Sr2MgIn2N4 (space group C2/c); r²SCAN; average volume per atom 16.4 A^3/atom